Formula & Symmetry & System & Method & Remark & Result \\
\hline
Ge2STe & Pmc21 & - & optB88-vdW & - & calculated smallest direct gap 0.879 eV \\
Pt2GeBi & Pbcm & (010) surface, 3.6 Å film & hybrid DFT (HSE06) & doubtful: it includes the strain energy of another functional's geometry & surface energy 0.73 J/m² \\
Ca2 Pt3 Si4 Ti1 & P-4m2 & - & TPSS & - & density of states within about 0.4 eV of the Fermi level 0.472 states/eV per atom \\
Cd1 Hg1 Mg1 S3 & - & (010)-oriented slab, ~8 Å thick ({100} of the parent tetragonal lattice) & hybrid DFT (HSE06) & - & ionization potential 6.50 eV \\